When Pb2SnSTe2 in P3m1 (at 6 GPa) is calculated with DFT (LDA) (remark: without LO-TO splitting), the highest zone-center phonon is 203 cm⁻¹.